Relaxed structures from a DFT study of P on C's site at the threading edge (a-type) dislocation in SiC (P63mc)

They can include metastable forms and reference structures, such as a clean host or a free molecule. Learned potentials proposed many of the starting structures, and made any amorphous part.

The defect in the perfect supercell (C239PSi240, charge +1), relaxed in r2SCAN:
480
Lattice="15.3883 -15.992 0 15.3883 15.992 0 0 0 10.0766" pbc="T T T"
Si 13.834 -13.319 0.002
Si 12.303 -10.654 0
Si 15.367 -10.612 -0.001
Si 18.487 -10.612 -0.001
Si 7.697 -8.002 0
Si 10.771 -7.994 0
Si 13.842 -7.978 0
Si 16.927 -7.978 0
Si 20.012 -7.978 0
Si 6.167 -5.348 0
Si 9.238 -5.334 0
Si 12.311 -5.325 0
Si 15.388 -5.322 0
Si 18.466 -5.322 0
Si 21.544 -5.325 0
Si 24.616 -5.334 0
Si 4.649 -2.71 -0.001
Si 7.709 -2.674 0
Si 10.778 -2.665 0
Si 13.852 -2.662 0
Si 16.927 -2.661 0
Si 20.002 -2.662 0
Si 23.076 -2.665 0
Si 26.145 -2.674 0
Si 6.209 -0.008 -0.001
Si 9.253 -0.002 0
Si 12.319 0.001 0
Si 15.39 0.002 0
Si 18.464 0.002 0
Si 21.536 0.001 0
Si 24.601 -0.002 0
Si 27.645 -0.007 -0.001
Si 4.631 2.673 0.002
Si 7.705 2.667 0
Si 10.777 2.665 -0.001
Si 13.852 2.665 -0.001
Si 16.927 2.665 -0.001
Si 20.002 2.665 -0.001
Si 23.077 2.665 -0.001
Si 26.149 2.667 0
Si 6.162 5.338 0
Si 9.236 5.33 0
Si 12.312 5.329 -0.001
Si 15.389 5.328 -0.001
Si 18.466 5.328 -0.001
Si 21.542 5.329 -0.001
Si 24.618 5.33 0
Si 7.695 7.998 0
Si 10.769 7.99 0
Si 13.848 7.99 -0.001
Si 16.927 7.989 0
Si 20.006 7.99 -0.001
Si 12.299 10.644 0
Si 15.385 10.649 0
Si 18.469 10.649 0
Si 13.817 13.282 -0.001
Si 16.927 13.308 0.002
Si 16.927 -13.078 0.083
Si 3.293 -0.126 0.083
Si 30.561 -0.126 0.083
C 13.844 -13.324 1.885
C 16.927 -13.293 1.928
C 12.309 -10.659 1.888
C 15.384 -10.647 1.888
C 18.47 -10.647 1.888
C 7.696 -8 1.888
C 10.772 -7.996 1.888
C 13.847 -7.988 1.888
C 16.927 -7.988 1.889
C 20.007 -7.988 1.888
C 6.161 -5.339 1.888
C 9.236 -5.333 1.888
C 12.311 -5.328 1.888
C 15.388 -5.326 1.888
C 18.466 -5.326 1.888
C 21.543 -5.328 1.888
C 24.618 -5.333 1.888
C 4.627 -2.678 1.888
C 7.702 -2.67 1.889
C 10.776 -2.665 1.888
C 13.851 -2.663 1.888
C 16.927 -2.662 1.888
C 20.003 -2.663 1.888
C 23.078 -2.665 1.888
C 26.153 -2.67 1.889
C 3.108 -0.019 1.927
C 6.171 -0.004 1.888
C 9.242 -0.001 1.888
C 12.315 0.001 1.888
C 15.39 0.002 1.888
C 18.465 0.002 1.888
C 21.539 0.001 1.888
C 24.612 -0.001 1.888
C 27.683 -0.004 1.888
C 30.746 -0.019 1.928
C 4.622 2.668 1.885
C 7.698 2.665 1.888
C 10.774 2.665 1.888
C 13.851 2.666 1.888
C 16.927 2.666 1.888
C 20.004 2.666 1.888
C 23.08 2.665 1.888
C 26.157 2.665 1.888
C 6.157 5.333 1.888
C 9.233 5.329 1.888
C 12.311 5.33 1.888
C 15.388 5.33 1.888
C 18.466 5.33 1.888
C 21.544 5.33 1.888
C 24.621 5.33 1.888
C 7.694 7.996 1.888
C 10.77 7.992 1.888
C 13.848 7.993 1.888
C 16.927 7.994 1.888
C 20.006 7.993 1.888
C 12.305 10.653 1.888
C 15.386 10.657 1.888
C 18.468 10.657 1.888
C 13.838 13.314 1.888
C 16.927 13.319 1.885
Si 15.373 -14.207 2.517
Si 13.845 -11.541 2.52
Si 16.927 -11.506 2.541
Si 9.234 -8.886 2.52
Si 12.31 -8.88 2.52
Si 15.385 -8.867 2.522
Si 18.469 -8.867 2.521
Si 21.545 -8.88 2.52
Si 7.7 -6.225 2.52
Si 10.775 -6.219 2.52
Si 13.849 -6.211 2.52
Si 16.927 -6.209 2.52
Si 20.005 -6.211 2.52
Si 23.079 -6.219 2.52
Si 6.169 -3.567 2.521
Si 9.242 -3.558 2.52
Si 12.314 -3.551 2.52
Si 21.54 -3.552 2.52
Si 24.613 -3.558 2.52
Si 15.389 -3.549 2.52
Si 18.465 -3.549 2.52
Si 1.539 -0.908 2.518
Si 4.655 -0.912 2.541
Si 7.712 -0.894 2.521
Si 10.78 -0.889 2.52
Si 13.853 -0.887 2.52
Si 16.927 -0.886 2.52
Si 20.001 -0.887 2.52
Si 23.074 -0.889 2.52
Si 26.142 -0.894 2.521
Si 29.199 -0.912 2.541
Si 3.093 1.785 2.517
Si 6.166 1.775 2.52
Si 9.24 1.776 2.52
Si 12.314 1.777 2.52
Si 15.389 1.778 2.52
Si 18.465 1.778 2.52
Si 21.54 1.777 2.52
Si 24.614 1.776 2.52
Si 27.688 1.775 2.52
Si 7.697 4.443 2.52
Si 10.774 4.442 2.519
Si 13.85 4.441 2.519
Si 16.927 4.441 2.519
Si 20.004 4.441 2.519
Si 23.081 4.442 2.519
Si 26.157 4.443 2.52
Si 4.62 4.451 2.52
Si 9.232 7.106 2.52
Si 12.309 7.105 2.52
Si 15.388 7.104 2.519
Si 18.466 7.104 2.519
Si 21.545 7.105 2.519
Si 10.766 9.767 2.52
Si 13.845 9.766 2.52
Si 16.927 9.767 2.52
Si 20.009 9.766 2.52
Si 12.297 12.425 2.521
Si 15.382 12.428 2.52
Si 18.472 12.428 2.52
C 15.385 -14.214 4.404
C 13.85 -11.548 4.415
C 16.927 -11.522 4.415
C 9.235 -8.886 4.414
C 12.312 -8.883 4.414
C 15.387 -8.875 4.415
C 18.467 -8.875 4.415
C 21.542 -8.883 4.414
C 7.699 -6.223 4.414
C 10.775 -6.22 4.414
C 13.85 -6.214 4.414
C 16.927 -6.213 4.414
C 20.004 -6.214 4.414
C 23.079 -6.22 4.414
C 6.164 -3.561 4.414
C 9.239 -3.556 4.414
C 12.313 -3.552 4.414
C 15.389 -3.551 4.414
C 18.465 -3.551 4.414
C 21.541 -3.552 4.414
C 24.615 -3.557 4.414
C 1.539 -0.893 4.404
C 4.642 -0.904 4.415
C 7.704 -0.892 4.415
C 10.777 -0.889 4.414
C 13.852 -0.887 4.414
C 16.927 -0.887 4.414
C 20.002 -0.887 4.414
C 23.077 -0.889 4.414
C 26.15 -0.892 4.415
C 29.212 -0.904 4.415
C 3.081 1.778 4.404
C 6.157 1.774 4.415
C 9.235 1.776 4.414
C 12.312 1.777 4.414
C 15.389 1.778 4.414
C 18.465 1.778 4.414
C 21.542 1.777 4.414
C 24.619 1.776 4.414
C 27.697 1.774 4.415
C 4.615 4.444 4.415
C 7.694 4.441 4.414
C 10.772 4.442 4.414
C 13.849 4.442 4.414
C 16.927 4.442 4.414
C 20.005 4.442 4.414
C 23.082 4.442 4.414
C 26.16 4.441 4.414
C 9.231 7.106 4.414
C 12.309 7.106 4.414
C 15.388 7.107 4.414
C 18.466 7.107 4.414
C 21.545 7.106 4.414
C 10.767 9.769 4.414
C 13.847 9.771 4.414
C 16.927 9.771 4.414
C 20.007 9.771 4.414
C 12.302 12.431 4.414
C 15.385 12.436 4.415
C 18.469 12.436 4.415
Si 13.844 -13.324 5.036
Si 16.927 -13.3 4.995
Si 12.307 -10.658 5.038
Si 15.382 -10.645 5.04
Si 18.472 -10.645 5.039
Si 7.696 -8 5.038
Si 10.772 -7.995 5.038
Si 13.847 -7.988 5.038
Si 16.927 -7.986 5.038
Si 20.007 -7.988 5.038
Si 6.161 -5.339 5.038
Si 9.237 -5.333 5.038
Si 12.312 -5.327 5.038
Si 15.388 -5.325 5.038
Si 18.466 -5.325 5.038
Si 21.543 -5.327 5.038
Si 24.617 -5.333 5.038
Si 4.628 -2.68 5.039
Si 7.703 -2.671 5.038
Si 10.777 -2.665 5.038
Si 13.851 -2.663 5.038
Si 16.927 -2.662 5.038
Si 20.003 -2.663 5.038
Si 23.077 -2.665 5.038
Si 26.151 -2.671 5.038
Si 3.101 -0.015 4.995
Si 6.173 -0.004 5.039
Si 9.243 -0.001 5.038
Si 12.315 0.001 5.038
Si 15.39 0.002 5.038
Si 18.464 0.002 5.038
Si 21.539 0.001 5.038
Si 24.611 -0.001 5.038
Si 27.681 -0.004 5.039
Si 30.753 -0.015 4.995
Si 4.622 2.668 5.036
Si 7.7 2.666 5.037
Si 10.775 2.665 5.038
Si 13.851 2.666 5.038
Si 16.927 2.666 5.038
Si 20.003 2.666 5.038
Si 23.079 2.665 5.038
Si 26.154 2.666 5.037
Si 6.159 5.334 5.037
Si 9.235 5.33 5.038
Si 12.311 5.329 5.038
Si 15.388 5.329 5.038
Si 18.466 5.329 5.038
Si 21.543 5.329 5.038
Si 24.619 5.33 5.038
Si 7.694 7.997 5.038
Si 10.77 7.992 5.038
Si 13.848 7.992 5.038
Si 16.927 7.992 5.037
Si 20.006 7.992 5.038
Si 12.305 10.653 5.038
Si 15.386 10.654 5.037
Si 18.468 10.654 5.037
Si 13.838 13.312 5.039
Si 16.927 13.319 5.035
C 13.849 -13.327 6.93
C 16.927 -13.295 6.877
C 12.31 -10.66 6.926
C 15.386 -10.651 6.926
C 18.468 -10.651 6.926
C 7.696 -7.999 6.926
C 10.773 -7.996 6.926
C 13.848 -7.99 6.926
C 16.927 -7.989 6.926
C 20.006 -7.99 6.926
C 6.16 -5.336 6.926
C 9.236 -5.333 6.926
C 12.312 -5.328 6.926
C 15.388 -5.326 6.926
C 18.466 -5.326 6.926
C 21.543 -5.328 6.926
C 24.618 -5.333 6.926
C 4.625 -2.674 6.926
C 7.701 -2.669 6.926
C 10.775 -2.665 6.926
C 13.851 -2.663 6.926
C 16.927 -2.663 6.926
C 20.003 -2.663 6.926
C 23.079 -2.665 6.926
C 26.154 -2.669 6.926
C 3.105 -0.017 6.877
C 6.166 -0.004 6.926
C 9.24 -0.001 6.926
C 12.314 0 6.926
C 15.389 0.001 6.926
C 18.465 0.001 6.926
C 21.54 0 6.926
C 24.614 -0.001 6.926
C 27.688 -0.004 6.926
C 30.749 -0.017 6.877
C 4.617 2.665 6.93
C 7.696 2.665 6.926
C 10.773 2.665 6.926
C 13.85 2.665 6.926
C 16.927 2.666 6.926
C 20.004 2.665 6.926
C 23.081 2.665 6.926
C 26.158 2.665 6.926
C 6.156 5.332 6.926
C 9.233 5.33 6.926
C 12.311 5.33 6.926
C 15.388 5.33 6.926
C 18.466 5.33 6.926
C 21.544 5.33 6.926
C 24.621 5.33 6.926
C 7.693 7.996 6.926
C 10.77 7.993 6.926
C 13.848 7.994 6.926
C 16.927 7.994 6.926
C 20.006 7.994 6.926
C 12.306 10.656 6.926
C 15.387 10.658 6.926
C 18.467 10.658 6.926
C 13.841 13.318 6.926
C 16.927 13.325 6.93
Si 1.539 0.888 7.295
Si 15.382 -12.423 7.545
Si 18.472 -12.423 7.545
Si 3.088 -1.791 7.545
Si 4.633 0.885 7.545
Si 29.221 0.885 7.545
Si 15.377 14.201 7.545
Si 12.303 -12.435 7.557
Si 10.768 -9.771 7.557
Si 13.843 -9.761 7.556
Si 16.927 -9.76 7.556
Si 20.011 -9.762 7.556
Si 9.234 -7.109 7.558
Si 12.308 -7.102 7.558
Si 15.387 -7.1 7.558
Si 18.467 -7.1 7.558
Si 21.546 -7.102 7.558
Si 4.623 -4.455 7.556
Si 7.699 -4.447 7.557
Si 10.774 -4.441 7.558
Si 13.85 -4.438 7.558
Si 16.927 -4.437 7.558
Si 20.004 -4.438 7.558
Si 23.08 -4.441 7.558
Si 26.155 -4.448 7.558
Si 6.167 -1.784 7.556
Si 9.24 -1.778 7.558
Si 12.314 -1.776 7.558
Si 15.389 -1.774 7.558
Si 18.465 -1.774 7.558
Si 21.54 -1.776 7.558
Si 24.614 -1.778 7.558
Si 27.688 -1.784 7.556
Si 7.708 0.888 7.556
Si 10.779 0.889 7.557
Si 13.853 0.889 7.558
Si 16.927 0.889 7.558
Si 20.002 0.889 7.558
Si 23.075 0.889 7.557
Si 26.146 0.888 7.556
Si 6.163 3.557 7.557
Si 9.238 3.554 7.557
Si 12.313 3.553 7.558
Si 15.389 3.553 7.558
Si 18.465 3.553 7.558
Si 21.541 3.553 7.558
Si 24.616 3.554 7.557
Si 7.697 6.221 7.557
Si 10.773 6.217 7.558
Si 13.85 6.216 7.558
Si 16.927 6.216 7.557
Si 20.004 6.216 7.558
Si 23.081 6.217 7.558
Si 9.232 8.883 7.558
Si 12.308 8.878 7.557
Si 15.388 8.878 7.557
Si 18.466 8.878 7.557
Si 21.546 8.878 7.557
Si 13.843 11.537 7.556
Si 16.927 11.54 7.557
C 15.362 -12.388 9.449
C 18.492 -12.388 9.449
C 3.108 -1.826 9.449
C 4.673 0.885 9.449
C 29.18 0.885 9.449
C 15.357 14.166 9.449
C 12.305 -12.435 9.451
C 10.768 -9.772 9.452
C 13.834 -9.751 9.451
C 16.927 -9.758 9.453
C 20.02 -9.751 9.451
C 9.233 -7.109 9.452
C 12.306 -7.099 9.452
C 15.386 -7.1 9.452
C 18.468 -7.1 9.452
C 21.548 -7.1 9.452
C 4.628 -4.468 9.45
C 7.699 -4.448 9.452
C 10.773 -4.44 9.452
C 13.849 -4.439 9.452
C 16.927 -4.438 9.452
C 20.005 -4.439 9.452
C 23.081 -4.44 9.452
C 26.155 -4.448 9.452
C 6.168 -1.785 9.452
C 9.24 -1.778 9.452
C 12.314 -1.775 9.452
C 15.389 -1.775 9.452
C 18.465 -1.775 9.452
C 21.54 -1.776 9.452
C 24.614 -1.778 9.452
C 27.686 -1.785 9.453
P 1.539 0.888 9.452
C 7.721 0.89 9.45
C 10.782 0.889 9.452
C 13.853 0.889 9.452
C 16.927 0.89 9.452
C 20.001 0.889 9.452
C 23.072 0.889 9.452
C 26.133 0.89 9.45
C 6.161 3.557 9.451
C 9.237 3.554 9.452
C 12.313 3.554 9.452
C 15.389 3.553 9.452
C 18.465 3.553 9.452
C 21.541 3.554 9.452
C 24.617 3.554 9.452
C 7.697 6.22 9.452
C 10.772 6.216 9.452
C 13.85 6.216 9.452
C 16.927 6.216 9.452
C 20.004 6.216 9.452
C 23.082 6.216 9.452
C 9.232 8.883 9.452
C 12.306 8.874 9.452
C 15.388 8.878 9.452
C 18.466 8.878 9.452
C 21.548 8.875 9.452
C 13.838 11.524 9.45
C 16.927 11.541 9.451
